Calculated properties

bare cubic TaN(100), distorted, C atom (bonded to 3 H and N; one of 4 alike) of intact adsorbed W(NtBu)2(NMe2)2, coverage 0.65 per nm²
functional: PBEsol ΔSCF on r²SCAN+rVV10 geometries
remark: its lab check passed, but had no case like this; the thin slab distorts; the surface is metastable, as it has a lower form; the slab is probably too thin, so it may be 0.4 eV off; at best metastable, as a reacted form is lower; a bond of the surface opens
C 1s core-level binding energy (CLBE, Fermi-level reference, aligned to one measured peak): 285.87 eV

OH-terminated anatase TiO₂(001) (4.7 terminal OH nm⁻²), C atom (bonded to N and 2 C; C-N 1.37 Å, C-C 1.40 to 1.41 Å) of intact adsorbed benzotriazole, surface coverage 0.78 nm⁻²
functional: PBEsol ΔSCF on r²SCAN+rVV10 geometries
remark: its lab check passed, but had no case like this; the real surface's full reconstruction is left out
C 1s binding energy (referenced to the vacuum level of the adsorbate-free surface, calibrated to one measured line): 291.28 eV

monoclinic ZrO₂(1̄11) hydroxylated to 4.5 bridged OH groups/nm², C atom (in C16H41HfN4; bonded to 2 H, N and C; one of 8 alike) of reacted Hf(NEt2)4 (turned into C16H41HfN4 (with H from the slab, on O)), surface coverage 0.56 nm⁻²
functional: r²SCAN ΔSCF on r²SCAN+rVV10 geometries
remark: its lab check passed, but had no case like this; other products may be lower
C 1s binding energy (referenced to the vacuum level of the adsorbate-free surface, calibrated to one measured line): 290.30 eV

Ru(0001), with a full layer of H in fcc hollows, C atom (in a molecule with no bond to the surface; bonded to 3 H and C; one of 3 alike) of intact adsorbed GaEt3, coverage 0.99 per nm²
functional: r²SCAN ΔSCF on r²SCAN+rVV10 geometries
remark: its lab check passed, but had no case like this
C 1s core-level binding energy (CLBE, Fermi-level reference, aligned to one measured peak): 283.88 eV

Ge(100)(2×1) with 0.5 ML OH and 0.5 ML H paired on each dimer, with OH confined to one side of the row, C atom (in C4H10AlO; bonded to 3 H and Al) of the adsorbed product of the step O-H* + AlMe2(OiPr) → O-AlMe(OiPr)* + CH4, surface coverage 0.78 nm⁻²
functional: r²SCAN ΔSCF on r²SCAN+rVV10 geometries
remark: its lab check passed, but had no case like this; the product may have lower forms
C 1s binding energy (referenced to the vacuum level of the adsorbate-free surface, calibrated to one measured line): 288.09 eV

hydroxylated monoclinic HfO2(001), with 7.6 bridging OH per nm², C atom (in C5HF6O2; bonded to O and 2 C; one of 2 alike) of reacted hexafluoroacetylacetone (enol) (split into C5HF6O2 (on Hf) and H (on O)), coverage 0.95 per nm²
functional: PBEsol ΔSCF on r²SCAN+rVV10 geometries
remark: its lab check passed, but had no case like this; other products may be lower; less sure, as electrons probably drifted into a level that the hole pulls down
C 1s binding energy (referenced to the vacuum level of the adsorbate-free surface, calibrated to one measured line): 292.42 eV

bare Ir(111), C atom (bonded to H and 2 C; one of 2 alike) of intact adsorbed (1,5-cyclooctadiene)(ethylcyclopentadienyl)iridium, coverage 0.63 per nm²
functional: PBEsol ΔSCF on r²SCAN+rVV10 geometries
remark: its lab check passed, but had no case like this; partly dissociated, with a bond stretched by over 18%; a charge-transfer final state, so the main line may lie higher
C 1s core-level binding energy (CLBE, Fermi-level reference, aligned to one measured peak): 283.57 eV

pristine Ta(110), C atom (in C5H12AlO; bonded to 3 H and Al) of reacted AlMe2(OiPr) (split into C5H12AlO (on Ta) and H (on Ta)), surface coverage 0.81 nm⁻²
functional: PBEsol ΔSCF on r²SCAN+rVV10 geometries
remark: its lab check passed, but had no case like this; other products may be lower; a charge-transfer final state, so the main line may lie higher
C 1s core-level binding energy (CLBE, Fermi-level reference, aligned to one measured peak): 283.83 eV

bare AlN(10-10), C atom (in C6H18N3Ti; bonded to 3 H and N; C-N 1.46 Å) of the adsorbed product of the step Ti(NMe2)4 → Ti(NMe2)3* + NMe2*, coverage 1.08 per nm²
functional: PBEsol ΔSCF on r²SCAN+rVV10 geometries
remark: its lab check passed, but had no case like this; the product may have lower forms
C 1s binding energy (referenced to the vacuum level of the adsorbate-free surface, calibrated to one measured line): 290.24 eV

pristine Pd(111), C atom (in C6H5CoO; bonded to O and Co, and to Pd of the surface) of the adsorbed product of the step CoCp(CO)2 → Co(C5H5)(CO)* + CO*, surface coverage 0.95 nm⁻²
functional: r²SCAN ΔSCF on r²SCAN+rVV10 geometries
remark: its lab check passed, but had no case like this; may be in another magnetic state; the product may have lower forms
C 1s core-level binding energy (CLBE, Fermi-level reference, aligned to one measured peak): 285.63 eV

bare W(110), C atom (bonded to 3 H and C; one of 4 alike) of intact adsorbed Si(OEt)4, coverage 0.88 per nm²
functional: r²SCAN ΔSCF on r²SCAN+rVV10 geometries
remark: its lab check passed, but had no case like this; partly dissociated, with a bond stretched by over 18%; at best metastable, as a reacted form is lower
C 1s core-level binding energy (CLBE, Fermi-level reference, aligned to one measured peak): 285.11 eV

pristine Cu(111), C atom (bonded to O and Co; one of 2 alike) of intact adsorbed Co2(CO)8, surface coverage 1.14 nm⁻²
functional: PBEsol ΔSCF on r²SCAN+rVV10 geometries
remark: its lab check passed, but had no case like this; at best metastable, as a reacted form is lower; a charge-transfer final state, so the main line may lie higher
C 1s core-level binding energy (CLBE, Fermi-level reference, aligned to one measured peak): 286.67 eV